dititanium trioxide(101) [Immm, No. 71] (Ti termination above O) was studied in r²SCAN+U, where its outer atoms move out from slab middle (Ti) equals -0.28 Å.

Within r²SCAN+rVV10, ZnBa2AsN(001) [P2_1/m, No. 11] (Ba termination above As) is found to have an outer atoms move out from slab middle (Ba) of -0.06 Å.

The (10-10) surface of AgZnScF6 [P-31c] (ending in half a plane of Ag2F4 over ZnSc) was studied in r²SCAN, where its outer atoms move out from slab middle (F) equals -0.09 Å and its outer atoms move out from slab middle (Ag) equals -0.10 Å.

The (100) surface of Ta3P [P42/n] (ending in TaP over Ta) was studied in r²SCAN, where its outer atoms move out from slab middle (P) equals -0.05 Å and its outer atoms move out from slab middle (Ta) equals -0.17 Å.

tellurium(11-20) [R-3, No. 148] (Te termination above Te and Te) was studied in r²SCAN+rVV10, where its outer atoms move out from slab middle (Te) equals -0.52 Å.

ScLaC(012) [Pmmn, No. 59] (LaSc termination above C) was studied in r²SCAN+rVV10, where its outer atoms move out from slab middle (La) equals -0.35 Å and its outer atoms move out from slab middle (Sc) equals -0.15 Å.

Within r²SCAN, CuNi(001) [Pmmn, No. 59] (Cu termination above Ni) is found to have an outer atoms move out from slab middle (Cu) of -0.04 Å.

Within r²SCAN, Rh2SrB2(010) [Fddd, No. 70] (B termination above SrRh2) is found to have an outer atoms move out from slab middle (B) of -0.28 Å.

Within r²SCAN, Ni8Co(100) [I4/mmm, No. 139] (half a layer of CoNi2 termination above 3 Ni) is found to have an outer atoms move out from slab middle (Co) of -0.14 Å and an outer atoms move out from slab middle (Ni) of -0.15 Å.

Within r²SCAN, the (001) surface of Pd3Sn4 [C2/m] (ending in PdSn over Sn) is found to have an outer atoms move out from slab middle (Sn) of -0.10 Å and an outer atoms move out from slab middle (Pd) of -0.14 Å.

Mo3S3I(10-11) [R-3, No. 148] (S termination above I) was studied in r²SCAN, where its outer atoms move out from slab middle (S) equals 0.07 Å.

Ba3ScCO3F7(010) [Cmcm, No. 63] (Sc termination above 4 F and 2 Ba) was studied in r²SCAN, where its outer atoms move out from slab middle (Sc) equals -0.34 Å.

Within r²SCAN, Sc5SbS4(001) [Immm, No. 71] (half a layer of ScSb termination above S) is found to have an outer atoms move out from slab middle (Sc) of -0.46 Å and an outer atoms move out from slab middle (Sb) of 0.30 Å.

The (11-2) surface of NiPS3 [C2/m] (ending in S over S, Ni, P and S) was studied in r²SCAN+rVV10, where its outer atoms move out from slab middle (S) equals -0.08 Å.

Within r²SCAN, Ni2YLaP2(10-10) [P-3m1, No. 164] (Ni (out of NiP) termination above P (out of NiP) and LaY) is found to have an outer atoms move out from slab middle (Ni) of -0.33 Å.

InNdBaO4(100) [P2_1/c, No. 14] (O termination above Ba) was studied in r²SCAN, where its outer atoms move out from slab middle (O) equals -0.30 Å.

Within r²SCAN, Al3ZnSr2(010) [Cm, No. 8] (Al3ZnSr2 termination above Al3ZnSr2) is found to have an outer atoms move out from slab middle (Sr) of 0.20 Å and an outer atoms move out from slab middle (Zn) of -0.18 Å.

Within r²SCAN+U, MoMnSr2O6(001) [I4/m, No. 87] (half a layer of Sr termination above O) is found to have an outer atoms move out from slab middle (Sr) of -0.49 Å.

Ho2SbO2(001) [I4/mmm, No. 139] (half a layer of Sb termination above Ho) was studied in r²SCAN, where its outer atoms move out from slab middle (Sb) equals -0.15 Å.

MoTaN(101) [P4/nmm, No. 129] (Ta termination above MoN) was studied in r²SCAN, where its outer atoms move out from slab middle (Ta) equals -0.33 Å.

Within r²SCAN, the (010) face of pseudolyonsite (copper(II) orthovanadate) (O (out of CuO) termination above Cu (out of CuO), O, V, CuO4, V, O and CuO) is found to have an outer atoms move out from slab middle (O) of 0.07 Å.

Within r²SCAN, Sn6NiHo2(001) [Cmmm, No. 65] (half a layer of Ho2Sn2 termination above NiSn4) is found to have an outer atoms move out from slab middle (Ho) of -0.30 Å and an outer atoms move out from slab middle (Sn) of -0.11 Å.

C9H11Cd2NO13(010) [P-1, No. 2] (half a layer of H2O2 termination above H) was studied in r²SCAN+rVV10, where its outer atoms move out from slab middle (O) equals -0.10 Å and its outer atoms move out from slab middle (H) equals 0.05 Å.

Rh4LaSr(110) [F-43m, No. 216] (half a layer of Rh termination above SrLaRh2) was studied in r²SCAN, where its outer atoms move out from slab middle (Rh) equals -0.20 Å.